Calculated properties

Within r²SCAN+U, the point defect V_O^× in orthorhombic FeO3Y (8d (0.2, 0.56, 0.69), O-rich chemical potentials) is found to have a formation enthalpy of 5.0 eV. A neutral Mn vacancy in Sc3MnGa3Ge2 [P-62m] (Mn-rich) was studied in r²SCAN, where its formation enthalpy equals 0.7 eV. The point defect V_Te^× in PrSbTe [P4/nmm, no. 129] (Te-rich growth conditions) was studied in r²SCAN+rVV10, where its formation enthalpy equals 2.3 eV. The point defect V_As^× in AsNiTa [Pnma, no. 62] (As-rich growth conditions) was studied in r²SCAN, where its formation enthalpy equals 2.2 eV. Within r²SCAN, the point defect V_B^× in B6Co12Y [R-3m, no. 166] (B-rich growth conditions) is found to have a formation enthalpy of 1.8 eV. The point defect V_Mg^× in Al2MgN4Si [I-42m, no. 121] (Mg-rich growth conditions) was studied in r²SCAN, where its formation enthalpy equals 6.6 eV. Within r²SCAN+rVV10, the point defect V_C^× in CH3CsN2O [P212121, no. 19] (C-rich growth conditions) is found to have a formation enthalpy of 3.0 eV. Within r²SCAN+rVV10, the point defect V_Se^× in CdMg2Se3 [Cc, no. 9] (4a site (0.37, 0.09, 0.12), Se-rich conditions) is found to have a formation enthalpy of 3.4 eV. A neutral Ir vacancy in YIrGe2 [Immm] (Ir-rich) was studied in r²SCAN, where its formation enthalpy equals 2.5 eV. Within r²SCAN, the point defect V_Sc^× in B4CoSc [Pbam, no. 55] (Sc-rich growth conditions) is found to have a formation enthalpy of 4.7 eV. Within r²SCAN, the point defect V_Li^× in H2Li2Pt [Immm, no. 71] (Li-rich growth conditions) is found to have a formation enthalpy of 1.4 eV. The point defect V_N^× in AlN8Ti7 [Fm-3m, no. 225] (Wyckoff position 8c at (0.25, 0.25, 0.25), N-rich limit) was studied in r²SCAN, where its formation enthalpy equals 3.0 eV.